Task: estimate the DFT-PBEsol result for a single Pt adatom at a B step (with a triangular microfacet) of Ir(111) (remark: the same calculation in r2SCAN+rVV10 missed its lab check on metal adatoms).
Answer: adsorption energy at the step's foot, from the free atom (negative if bound) -6.435 eV